DFT results

Formula & Space group & System & Functional & Remark & Result \\
\hline
reaction Ta(NH3)Cp(CO)2* → Ta(NH3)Cp(CO)* + CO* on N-terminated ε-TaN(10-11) & - & - & optB88-vdW//rev-vdW-DF2 & this method puts whole depositions too far uphill; a bond is so stretched that an adsorbate may be little more than its pieces; a pose with a barely broken bond is lower & energy of reaction with all species adsorbed separately -0.27 eV \\
bare Mo(110) surface & - & inhibitor layer of methanesulfonic acid (bound by MeSO3H → CH3SO3* + ½ H2), 1.54 nm² surface unit cell & optB88-vdW//r2SCAN+rVV10 & r2SCAN+rVV10 missed its lab check on layers' densities and losses & ΔE$_{rxn}$ per added molecule, 3.9 → 4.6 nm⁻² -2.40 eV; ΔE$_{rxn}$ per added molecule, 4.6 → 5.2 nm⁻² -2.00 eV; ΔE$_{rxn}$ per added molecule, 5.2 → 5.9 nm⁻² -1.50 eV; ΔE$_{rxn}$ per added molecule, 5.9 → 6.5 nm⁻² 1.15 eV \\
HfO$_2$ glass & - & reaction Hf-O + H2O → Hf-OH + H-O of one molecule with one Hf-O bond, for one representative 2.48 Å Hf–O bond, attacked Hf coordinated by 7 O, leaving O by 3 Hf, at 96° and 138° to the breaking bond & r2SCAN on r2SCAN+rVV10 geometries & barely checked against measurements; a learned potential made the glass; other bonds change too; probably about 0.2 eV too low, to judge by coupled cluster on molecules; the search is unsure in glasses with a metal; includes a lasting rearrangement of the glass & transition-state energy relative to the gas-phase molecule and pristine glass 3.04 eV \\
[Co(C$_6$H$_5$O$_7$)(H$_2$O)$_3$] dissolved in water & - & octahedral, singlet, ligand bound by 1 alcohol O and 2 carboxyl O, protonated at carboxyl O; ligand, in any protonation state: citrate & ωB97M-V/SMD//B3LYP-D4 with no outer waters & - & ε$_{HOMO}$ -9.807 eV; lowest unoccupied molecular orbital (LUMO) energy (state may be diffuse) -0.098 eV; ΔG$_{solv}$ (implicit solvent) -246.1 kJ/mol; total dipole μ$_{tot}$ 18.82 D \\
binding of I⁻ to [Zn(H$_2$O)$_6$]²⁺ in aqueous solution to form [ZnI(H$_2$O)$_5$]⁺ and H$_2$O & - & - & ωB97M-V/SMD//B3LYP-D4 with no outer waters & this method missed its lab check; the method's mean absolute error on like measurements is 8.1 log units & base-10 logarithm of the binding constant K at 25 °C 3.3; standard Gibbs free energy of reaction at 25 °C -18.9 kJ/mol \\
WO$_2$Cl on the (110) surface of tungsten & - & - & rev-vdW-DF2 & this method missed its lab check on binding energies & adsorption free energy in the harmonic approximation at 200 °C and 10 Pa -3.86 eV; adsorption free energy in the harmonic approximation at 300 °C and 10 Pa -3.56 eV; adsorption free energy in the harmonic approximation at 400 °C and 10 Pa -3.27 eV \\
gas-phase dissociative ionization e⁻ + SiF2(SMe) → SiF(SMe) + F⁺ + 2 e⁻ & - & - & ωB97M-V//ωB97X-D3(BJ) & not checked against measurements & 0 K thermochemical threshold energy 21.89 eV \\
Re substituting for Pt in free-standing monolayer 1T-PtSe$_2$ & - & - & r2SCAN+rVV10 & a lower bound, as the guest's own compounds aren't counted; not checked against measurements & zero-charge defect formation energy, platinum-rich growth conditions, bulk hcp Re as reference phase 1.35 eV; zero-charge defect formation energy, selenium-rich growth conditions, bulk hcp Re as reference phase 0.29 eV \\
Hg$_3$Zr & Pm-3m & crystal structure from r2SCAN & r2SCAN+SOC & the lattice has imaginary phonons at 295 K in one or more functionals & ballistic conductance per unit area across the (001) plane 0.528 ×10¹⁵ S/m²; ballistic conductance per unit area across the (110) plane 0.549 ×10¹⁵ S/m²; ballistic conductance per unit area across the (111) plane 0.557 ×10¹⁵ S/m² \\
dissociative ionization of gaseous NClBr into NCl + Br⁺ + 2 e⁻ by electron impact & - & - & ωB97M-V//ωB97X-D3(BJ) & not checked against measurements & 0 K thermochemical threshold energy 13.07 eV \\
Gd,F-codoped polar orthorhombic HfO$_2$ (Pca2₁) with Gd on 3.12% of cation sites and F on 1.56% of anion sites & - & cell and ions relaxed to zero stress, single Hf$_{31}$GdO$_{63}$F SQS cell & r2SCAN+rVV10 & - & ECN(F) 3.0; average bond distance of F to its bonded neighbors 2.197 Å \\
the gas-phase dissociative electron attachment e⁻ + WCl(NH2) → WCl + NH2⁻ & - & - & ωB97M-V//ωB97X-D3(BJ) & not checked against measurements; a ground state's spin is unsure & 0 K thermochemical threshold energy 3.52 eV \\
CHNC(CH$_3$)NC(a) → CH$_3$C(N)NC(a) + CH(a) on the iridium (111) surface & - & - & harmonic transition-state theory on RPBE//rev-vdW-DF2 & - & lg(k$_{fwd}$/s⁻¹) at 200 °C -1.3; lg(k$_{fwd}$/s⁻¹) at 300 °C 1.3; lg(k$_{fwd}$/s⁻¹) at 400 °C 3.1; common logarithm of the rate constant of the back reaction in s⁻¹ per site, at 300 °C and unit coverages 2.0 \\
the aqueous cleavage of the Si-O bond of SiF3-OSiH3 (a cluster model of SiO2) by water (helped by H2SO4) & - & 3 further explicit waters, etchant at 1 mol/L, its parts already together, associative path & PBE0-D3(BJ)/SMD//B3LYP-D4 & this method missed its lab check & Gibbs free energy of the product complex relative to the separated reactants at 25 °C 37.1 kJ/mol \\
ScCl$_3$ on Al/Sc-terminated Al$_3$Sc(111) & - & - & optB88-vdW//rev-vdW-DF2 & the same calculation in rev-vdW-DF2 missed its lab check on binding energies & adsorption free energy in the harmonic approximation at 200 °C and 10 Pa -1.69 eV; adsorption free energy in the harmonic approximation at 300 °C and 10 Pa -1.42 eV; adsorption free energy in the harmonic approximation at 400 °C and 10 Pa -1.16 eV \\
SiO$_2$ (amorphous, 4.1 surface OH per nm²) & - & O atom (in C3H9HfNO; bonded to H and Hf) of the adsorbed product of the step (O)2Hf(NEtMe)2* + H2O → (O)2Hf(NEtMe)(OH)* + HNEtMe (earlier: Hf(NEtMe)4 binds at O-H and loses NEtMe as HNEtMe, then the grafted group loses NEtMe as HNEtMe to another O-H), surface coverage 0.69 nm⁻² & HSE06 ΔSCF on r2SCAN+rVV10 geometries & its lab check passed, but had no case like this; one small patch, and a learned potential made the glass; the surface is metastable, as it has a lower form; the product may have lower forms & O 1s BE (vs. E$_{vac}$ of the adsorbate-free surface, one-point calibration to experiment) 537.37 eV; O 1s binding energy shift relative to the substrate peak -0.80 eV \\
Ni(iPr-amd)2 adsorbed on Ni/Si-terminated NiSi(111) precovered with 2.6 Si per nm² & - & 1.54 nm² cell, iPr-amd: N,N'-diisopropylacetamidinate & r2SCAN+rVV10//rev-vdW-DF2 & the same calculation in rev-vdW-DF2 missed its lab check on clean surfaces; the surface itself rearranges; the layer rearranges into a higher form than its reference, and a lower one may exist; it binds differently on the clean surface & adsorption energy relative to that on the clean surface (positive = destabilized) 0.31 eV \\
ZnTe & F-43m & C dopant on a Zn site & r2SCAN+rVV10 with HSE06 band edges & spin-orbit coupling matters here, and is left out; an unsure finite-size correction & trap level E$_t$ − E$_v$ (−2/−3) 1.70 eV; trap depth E$_c$ − E$_t$ (−2/−3) 0.63 eV \\
diamond cubic Si & - & C–Sb complex (C$_\text{Si}$–Sb$_\text{Si}$), charge -1, atom: Sb with 3 Si at 2.56 to 2.57 Å and 1 C at 2.94 Å, part of the defect & PBEsol ΔSCF on r2SCAN geometries & such values missed their lab check, which had only other elements; one k-point can split like atoms by about 0.3 eV & Sb 3d core-level shift with respect to Sb_Si in the +1 charge state -1.30 eV \\
dissociation of gaseous Ti(SiH$_3$)Cl$_3$ into TiCl$_3$ and SiH$_3$ & - & - & ωB97M-V//ωB97X-D3(BJ) & not checked against measurements & bond dissociation energy (BDE) at 0 K 1.60 eV \\
TaAs & I4$_1$md & freestanding (112) thin film (t = 0.67 nm), Ta-terminated upper face, dissimilar lower face, 6 atomic layers & RPBE on rescaled r2SCAN geometries & functionals differ widely on its moments & maximum atomic magnetic moment 0.30 μB; minimum local magnetic moment (negative if antiparallel to the largest) -0.24 μB; summed site magnetic moments Σm_i per 12-atom cell 0.14 μB \\
the gas-phase oxidative addition IrCp(CO) + HCl → IrHCpCl(CO) & - & - & CCSD(T)//ωB97X-D3(BJ) & the same calculation in ωB97M-V missed its lab check on transition metals' reaction enthalpies; strong spin-orbit coupling is left out & reaction enthalpy ΔH$_r$ (298 K) -243.2 kJ/mol \\
InGaZnO$_4$ in the amorphous phase & - & In atom (bonded to 6 O; 2.62 Å from the defect) at interstitial H (charge +1; as a hydroxyl; nearest metals In at 2.4 Å, In at 2.6 Å, Ga at 2.9 Å, In at 3.0 Å and Ga at 3.1 Å) & HSE06 on r2SCAN geometries & such values missed their lab check, which had only other elements; a learned potential made the glass & indium-115 quadrupolar coupling C_Q -217 MHz \\
O-deficient site (V_O) with 2 F added, close to the a-HfO$_2$/a-In$_3$GaZn$_2$O$_8$ interface & - & at a depth of 0.5 Å in amorphous In$_3$GaZn$_2$O$_8$ from interface 1 & HSE & one site in one model; not checked against measurements & interstitial-F binding energy (positive if bound) relative to 2 separate F_i 5.4 Å into amorphous In$_3$GaZn$_2$O$_8$, Fermi energy at the a-In$_3$GaZn$_2$O$_8$ CBM 3.98 eV \\